## VGe2 (Fddd)
HSE results
remark: without LO-TO splitting
maximum zone-center phonon frequency (no LO-TO splitting): 317 cm⁻¹